Calculated properties

We ran r2SCAN (on a learned potential's structures, which DFT didn't relax again where its forces were small, with any size correction from that potential's own relaxations) on Nb$_6$Mg$_3$O$_{11}$ (P$\bar{3}$m1, no. 164) (ion: Cu, by: interstitial, directions: 1) and found that its interstitial Cu migration barrier along the lowest-energy path is 1.252 eV. When Mg2GeO4 (Pnma) (ion: Cu, by: interstitial, directions: 1) is calculated with r2SCAN (on a learned potential's structures, which DFT didn't relax again where its forces were small, with any size correction from that potential's own relaxations), the interstitial Cu migration barrier along the lowest-energy path is 0.98 eV. We ran r2SCAN (on a learned potential's structures, which DFT didn't relax again where its forces were small, with any size correction from that potential's own relaxations) on hafnium silicate (HfSiO$_4$) (F$\bar{4}$3m, no. 216) (ion: Cu, by: interstitial, directions: 1) (remark: here with no correction for the supercell's size) and found that its interstitial Cu migration barrier along the lowest-energy path is 0.9 eV. When Ruddlesden-Popper barium orthostannate (I4/mmm, no. 139) (ion: Cu, by: interstitial, directions: 1) is calculated with r2SCAN (on a learned potential's structures, which DFT didn't relax again where its forces were small, with any size correction from that potential's own relaxations) (remark: here with no correction for the supercell's size), the interstitial Cu migration barrier along the lowest-energy path is 0.61 eV. We ran r2SCAN (on a learned potential's structures, which DFT didn't relax again where its forces were small, with any size correction from that potential's own relaxations) on SrSiTeO6 (P312) (remark: here with no correction for the supercell's size) and found that its interstitial Cu migration barrier along the lowest-energy path is 0.767 eV. We ran r2SCAN (on a learned potential's structures, which DFT didn't relax again where its forces were small, with any size correction from that potential's own relaxations) on praseodymium gallate (PrGaO$_3$) (Pnma, no. 62) and found that its interstitial Cu migration barrier along the lowest-energy path is 0.549 eV. We ran r2SCAN (on a learned potential's structures, which DFT didn't relax again where its forces were small, with any size correction from that potential's own relaxations) on indium vanadate-III and found that its interstitial Cu migration barrier along the lowest-energy path is 1.341 eV. We ran r2SCAN (on a learned potential's structures, which DFT didn't relax again where its forces were small, with any size correction from that potential's own relaxations) on magnesium orthotellurate (Mg$_3$TeO$_6$) (R$\bar{3}$, no. 148) and found that its interstitial Cu migration barrier along the lowest-energy path is 0.853 eV. We ran r2SCAN (on a learned potential's structures, which DFT didn't relax again where its forces were small, with any size correction from that potential's own relaxations) on Tb2SiO5 (P21/c) and found that its interstitial Cu migration barrier along the lowest-energy path is 0.765 eV. We ran r2SCAN (on a learned potential's structures, which DFT didn't relax again where its forces were small, with any size correction from that potential's own relaxations) on In$_2$C$_3$N$_6$ (R$\bar{3}$c, no. 167) and found that its interstitial Cu migration barrier along the lowest-energy path is 1.208 eV. We ran r2SCAN+rVV10 (on a learned potential's structures, which DFT didn't relax again where its forces were small, with any size correction from that potential's own relaxations) on Na2C2O4 (P21/c) and found that its interstitial Cu migration barrier along the lowest-energy path is 0.497 eV. We ran r2SCAN (on a learned potential's structures, which DFT didn't relax again where its forces were small, with any size correction from that potential's own relaxations) on nickel arsenate (Ni$_3$(AsO$_4$)$_2$) (Cmce, no. 64) and found that its interstitial Cu migration barrier along the lowest-energy path is 0.899 eV. We ran r2SCAN (on a learned potential's structures, which DFT didn't relax again where its forces were small, with any size correction from that potential's own relaxations) on VMgO$_3$ (Cmcm, no. 63) (ion: Cu, by: interstitial, directions: 1) and found that its interstitial Cu migration barrier along the lowest-energy path is 0.226 eV. When zircon-type terbium vanadate is calculated with r2SCAN (on a learned potential's structures, which DFT didn't relax again where its forces were small, with any size correction from that potential's own relaxations), the interstitial Cu migration barrier along the lowest-energy path is 0.063 eV. We ran r2SCAN (on a learned potential's structures, which DFT didn't relax again where its forces were small, with any size correction from that potential's own relaxations) on breyite (calcium metasilicate) (P$\bar{1}$, no. 2) and found that its interstitial Cu migration barrier along the lowest-energy path is 0.859 eV. We ran r2SCAN (on a learned potential's structures, which DFT didn't relax again where its forces were small, with any size correction from that potential's own relaxations) on Al$_7$GaO$_{12}$ (R$\bar{3}$, no. 148) and found that its interstitial Cu migration barrier along the lowest-energy path is 1.691 eV. When MoSc$_3$N$_4$ (P2/c, no. 13) is calculated with r2SCAN (on a learned potential's structures, which DFT didn't relax again where its forces were small, with any size correction from that potential's own relaxations) (remark: here with no correction for the supercell's size), the interstitial Cu migration barrier along the lowest-energy path is 0.969 eV. We ran r2SCAN (on a learned potential's structures, which DFT didn't relax again where its forces were small, with any size correction from that potential's own relaxations) on BaSrV4N8 (No. 162) and found that its interstitial Cu migration barrier along the lowest-energy path is 0.604 eV. We ran r2SCAN (on a learned potential's structures, which DFT didn't relax again where its forces were small, with any size correction from that potential's own relaxations) on WZr$_3$N$_6$ (Cmc2$_1$, no. 36) and found that its interstitial Cu migration barrier along the lowest-energy path is 1.012 eV. We ran r2SCAN (on a learned potential's structures, which DFT didn't relax again where its forces were small, with any size correction from that potential's own relaxations) on ZnSnB$_2$O$_6$ (R$\bar{3}$, no. 148) and found that its interstitial Cu migration barrier along the lowest-energy path is 0.538 eV. When Mn2ErO5 (Pbam) (ion: Cu, by: interstitial, directions: 1) is calculated with r2SCAN (on a learned potential's structures, which DFT didn't relax again where its forces were small, with any size correction from that potential's own relaxations), the interstitial Cu migration barrier along the lowest-energy path is 1.474 eV. When lanthanum zirconate (La$_2$Zr$_2$O$_7$) (Fd$\bar{3}$m, no. 227) is calculated with r2SCAN (on a learned potential's structures, which DFT didn't relax again where its forces were small, with any size correction from that potential's own relaxations), the interstitial Cu migration barrier along the lowest-energy path is 1.168 eV. We ran r2SCAN (on a learned potential's structures, which DFT didn't relax again where its forces were small, with any size correction from that potential's own relaxations) on Pr2ScNbO7 (Imma) (ion: Cu, by: interstitial, directions: 1) and found that its interstitial Cu migration barrier along the lowest-energy path is 1.243 eV. We ran r2SCAN (on a learned potential's structures, which DFT didn't relax again where its forces were small, with any size correction from that potential's own relaxations) on SrSiO3 (P-1) and found that its interstitial Cu migration barrier along the lowest-energy path is 0.789 eV.